| Formula | Symmetry | Theory | Mean distance from the Hf site to its 8 nearest neighbours [Å] |
|---|---|---|---|
| monoclinic HfTiTe₆ | Pm | rVV10 | 3.036 |